DFT results

We ran HSE06 on V₂MoRh (Fm3̄m) and found that its incompressibility is 258 GPa. We ran TPSS on CdTaN₂ (P4/mmm) and found that its density of states within about 0.2 eV of the Fermi energy is 0.252 states/eV per atom and its ⟨vF⟩ is 6.847 10⁵ m/s.